Calculated properties

crystal & space group & system & method & remark & result \\
\hline
GaN (P63mc) with Sn on 2.78% of the Ga sites (1.2×10²¹ cm⁻³) & - & periodic array of neutral dopants, at the undoped r2SCAN lattice, no spin-orbit coupling & LAK on r2SCAN geometries & the same calculation in HSE06 missed its lab check & conductivity effective mass along c (pristine host, rigid-band model, same electron density) 0.427 mₑ; optical effective mass normal to c of the undoped host at the same electron density in the rigid-band approximation 0.478 mₑ \\
a-HfO2/a-InGa3Zn2O8 stack & - & In atom (bonded to 3 O at 2.04 to 2.13 Å and 1 N at 2.31 Å; bonded to the added N; 5.9 Å into the amorphous InGa3Zn2O8 from the interface) at an O vacancy with added N (charge +1; 6.7 Å into the amorphous InGa3Zn2O8 from the interface) in a stack & HSE06 & one small model of the interface; includes a wider rearrangement of the stack & indium partial atomic charge (IAO scheme, ground state) 1.20 e \\
tetragonal BaNi2As2 & I4/mmm & r2SCAN structure & LAK & - & ballistic conductance per unit area across the (001) plane 0.305 ×10¹⁵ S/m²; ballistic conductance per unit area across the (100) plane 0.748 ×10¹⁵ S/m²; ballistic conductance per unit area across the (110) plane 0.741 ×10¹⁵ S/m²; ballistic conductance per unit area across the (101) plane 0.725 ×10¹⁵ S/m²; ballistic conductance per unit area across the (111) plane 0.728 ×10¹⁵ S/m² \\
amorphous In-Ga-Zn oxide (In:Ga:Zn = 2:2:1) & - & O atom (bonded to 2 In and 2 Ga at 1.87 to 2.30 Å), defect-free, quenched sample 5 & HSE06 on r2SCAN geometries & such values missed their lab check; a learned potential made the glass & electric quadrupole coupling constant C_Q of the O-17 nucleus -1.82 MHz \\